Simulation summary

Within r²SCAN+rVV10, monoclinic TiO(001) grown on hexagonal GaN(11-20) (remark: this method failed a lab check: work of separation) is found to have a W_sep of 2.53 J/m². Within r²SCAN+rVV10 with HSE06 band edges, NbC(100)/1L antimonene (remark: this method failed a lab check: a barrier's change between two contacts, against spectra) is found to have an n-SBH of 0.407 eV and a p-SBH of 1.06 eV. cubic DyNiSb(100) grown on cubic SrZrO3(100) was studied in r²SCAN+rVV10, where its W_sep equals 1.59 J/m², its shortest nearest-neighbour distance across the interface equals 1.91 Å and its interface dipole potential step ΔV equals 1.50 eV. cubic Sc2O3(100) grown on orthorhombic NdBO3(101) was studied in r²SCAN+rVV10, where its W_sep equals 1.59 J/m², its shortest nearest-neighbour distance across the interface equals 2.22 Å and its interface dipole potential step ΔV equals -0.0215 eV. Within r²SCAN with HSE06 band edges, a Pb contact on ZnSe(110) (remark: this method failed a lab check: a barrier's change between two contacts on one III–V crystal; this method failed a lab check: a barrier's change between two nitrides or other such compounds on Si or Ge) is found to have an n-SBH of 0.902 eV and a p-SBH of 1.39 eV. When Pb on ZnSe is measured, the Schottky barrier for electrons is 1.16 eV (300 K). Within r²SCAN+rVV10, hexagonal Cr2AlC(0001) grown on hexagonal GaS(0001) is found to have a shortest nearest-neighbour distance across the interface of 2.26 Å and an interface dipole potential step ΔV of 0.471 eV. intermetallic Ni2BeZn [P4/mmm, #123] (partner: GaN(10-10), face: (0 0 1)) was studied in r²SCAN with HSE06's edges, where its electron Schottky barrier at the interface with GaN(10−10) from r2SCAN using HSE06 band edges equals 1.58 eV and its hole Schottky barrier at the interface with GaN(10−10) from r2SCAN using HSE06 band edges equals 1.62 eV. A (10-11)-oriented surface of intermetallic Ni3InSn [R-3m, #166] (non-spin-polarized) was studied in r²SCAN, where its surface energy σ equals 1.26 J/m². Y3Pa4C10 [I4/mmm] was studied in r²SCAN, where its energy relative to competing phases equals 48 meV per atom, its atomisation energy per atom equals 7.15 eV/atom and its Fermi-level density of states equals 0.50 per eV per atom. a cubic CaF2(111)/cubic Si(111) stack was studied in r²SCAN+rVV10 with HSE06 band edges, where its valence band lineup (CaF2 measured from Si) equals -4.23 eV and its conduction band lineup (CaF2 measured from Si) equals 4.14 eV. Experimentally, the interface of Si with CaF2 has a conduction band offset of 2.3 eV (CaF2's edge is the higher, film, (111) face, XPS). Within r²SCAN+rVV10, P6/mmm LaGa2(0001) on Pnma BaCu2Se2(101) (remark: this method failed a lab check: work of separation) is found to have a W_sep of 1.82 J/m². Within r²SCAN+rVV10 with HSE06 band edges, a rhombohedral AlF3(01-12)/cubic CdTe(110) stack is found to have a valence band lineup (AlF3 measured from CdTe) of -7.29 eV and a conduction band lineup (AlF3 measured from CdTe) of 2.16 eV. Si0.65625Ge0.34375/Si0.78125Ge0.21875 on Si0.75Ge0.25(001) was studied in HSE06 + spin-orbit coupling, where its conduction band lineup (Si0.78125Ge0.21875 measured from Si0.65625Ge0.34375) equals -0.0922 eV, its valence band lineup (Si0.65625Ge0.34375 measured from Si0.78125Ge0.21875) equals 0.120 eV, its theoretical band gap of Si0.65625Ge0.34375 equals 0.996 eV and its theoretical band gap of Si0.78125Ge0.21875 equals 1.02 eV. a rhombohedral AlF3(01-12)/monoclinic ScNbO4(010) stack was studied in r²SCAN+rVV10 with HSE06 band edges, where its valence band lineup (AlF3 measured from ScNbO4) equals -2.86 eV and its conduction band lineup (AlF3 measured from ScNbO4) equals 2.75 eV. Tl6PbCd9Te6F14 [I-4m2, #119] was studied in r²SCAN+rVV10, where its ρ equals 6.99 g/cm^3, its energy relative to competing phases equals 33 meV per atom and its atomisation energy per atom equals 3.17 eV/atom. orthorhombic SrRuO3(010) grown on orthorhombic CaSnO3(010) was studied in r²SCAN+rVV10, where its shortest nearest-neighbour distance across the interface equals 1.97 Å and its interface dipole potential step ΔV equals 1.53 eV. a cubic NaF(100)/cubic Bi12GeO20(100) stack was studied in r²SCAN+rVV10 with HSE06 band edges, where its valence band lineup (NaF measured from Bi12GeO20) equals -2.41 eV and its conduction band lineup (NaF measured from Bi12GeO20) equals 3.06 eV. cubic SrTiO3(100) grown on orthorhombic RuSb2(010), fit 2 was studied in r²SCAN+rVV10, where its W_sep equals 0.433 J/m², its shortest nearest-neighbour distance across the interface equals 2.95 Å and its interface dipole potential step ΔV equals 0.152 eV. Within PBEsol, the magnesium niobium oxide MgNb2O4 [Pnnm, #58] is found to have a cell volume per atom of 11.1 Å^3/atom. the thallium indium chloride TlInCl2 [P4/mmm, #123] was studied in HSE06, where its assured hole DOS mass m_dh calculated with the HSE06 hybrid functional equals 0.46 m0. Within r²SCAN, NaSi2N3 [P3_1, #144] is found to have a magnetic moment per atom of 0.00 Bohr magnetons per atom. a cubic CaO(100)/orthorhombic Bi2SiO5(100) stack was studied in r²SCAN+rVV10 with HSE06 band edges, where its valence band lineup (CaO measured from Bi2SiO5) equals 0.173 eV and its conduction band lineup (CaO measured from Bi2SiO5) equals 1.75 eV. tetragonal SmSF(001) grown on cubic GaAs(100), fit 2 was studied in r²SCAN+rVV10, where its W_sep equals 1.10 J/m², its shortest nearest-neighbour distance across the interface equals 2.58 Å and its interface dipole potential step ΔV equals -0.0387 eV. Within r²SCAN+rVV10, a PtSSe/WSeS van der Waals heterostructure is found to have an adhesion energy of 16.1 meV Å⁻², a vdW gap width of 3.45 Å and a potential step due to the interface dipole of -0.0157 eV.